Computed values

With rev-vdW-DF2, we obtain for solid Zr(C13H14)(OMe)(Me) (C13H14 has SMILES CC(C)(c1ccc[cH-]1)c1ccc[cH-]1) (molecular crystal, space group P21/c, 4 formula units per primitive cell) (remark: this method missed its lab check on differences between like compounds; probably too high, as the crystal has no thermal expansion or disorder) an entropy of sublimation at 298 K and 1 bar of 227 J/(mol K).

With rev-vdW-DF2, we obtain for the solid phase of Be₄(NO₃)₆O (molecular crystal, space group P3, 3 formula units per primitive cell) (remark: this method missed its lab check on differences between like compounds; probably too high, as the crystal has no thermal expansion or disorder) an entropy of sublimation at 298 K and 1 bar of 240 J/(mol K).

Calculations on the sublimation Al2(hmds)2(Me)2(NH2)2(s) → Al2(hmds)2(Me)2(NH2)2(g) (molecular crystal, space group P21/c, 2 formula units per primitive cell, hypothetical packing copied from the Ga analogue) with rev-vdW-DF2 (remark: this method missed its lab check on differences between like compounds; probably too high, as the crystal has no thermal expansion or disorder; a very soft mode may overstate the entropy and pressure) yield an entropy of sublimation at 298 K and 1 bar of 285 J/(mol K).